free-standing Al₂O₃(010) (θ parent phase, C2/m, thickness of 10 cation layers), indexed on a 11.8 × 2.9 × 5.6 Å cell, with 6 H2O taken up on each face per 64 Å² cell; r2SCAN on r2SCAN+rVV10 geometries (remark: not checked against measurements; sensitive to the arrangement of H); magnitude of the difference between its faces' vacuum levels: 0.00 eV
(001) slab in vacuum with 6 cation layers cleaved from bulk α-PbO₂-type TiO₂ (space group Pbcn), indexed on a 4.5 × 5.5 × 4.9 Å cell, 2×1 cell, with 5 H2O taken up on each face per 50 Å² cell; PBEsol on r2SCAN+rVV10 geometries (remark: not checked against measurements; some molecules are loosely bound and turn easily; sensitive to the arrangement of H); magnitude of the difference between its faces' vacuum levels: 0.01 eV
unsupported (100) nanosheet comprising 6 cationic layers of antipolar Pbca-Hf₀.₅Zr₀.₅O₂, indexed on a 10.0 × 5.2 × 5.1 Å cell, Hf and Zr in alternate planes, with 2 HF taken up on each face per 27 Å² cell; HSE06 on r2SCAN+rVV10 geometries (remark: not checked against measurements; sensitive to the arrangement of H); magnitude of the difference between its faces' vacuum levels: 0.00 eV
free-standing rock-salt (Fm-3m) AlN(100) slab with 8 cation layers, 2×2 cell, with 3 H2O taken up on each face per 32 Å² cell; r2SCAN+rVV10 (remark: not checked against measurements; it may have no barrier to the lower form; sensitive to the arrangement of H; only metastable); magnitude of the difference between its faces' vacuum levels: 0.00 eV; change in ionisation energy from the bare film (from the bulk band edge, mean of both faces): 0.27 eV
unsupported (201) nanosheet comprising 8 cationic layers of antipolar Pbca-HfO₂, indexed on a 10.0 × 5.2 × 5.0 Å cell, with 6 H2O taken up on each face per 74 Å² cell; r2SCAN+rVV10 (remark: not checked against measurements; some molecules are loosely bound and turn easily; sensitive to the arrangement of H); magnitude of the difference between its faces' vacuum levels: 0.00 eV; change in ionisation energy from the bare film (from the bulk band edge, mean of both faces): 0.26 eV
unsupported 5-cation-layer ZrO₂ (101) slab cleaved from the tetragonal P42/nmc phase, indexed on a 3.6 × 3.6 × 5.2 Å cell, with 4 × (O replaced by NH) on each face per 45 Å² cell; LDA on r2SCAN+rVV10 geometries (remark: not checked against measurements; sensitive to the arrangement of H); magnitude of the difference between its faces' vacuum levels: 0.06 eV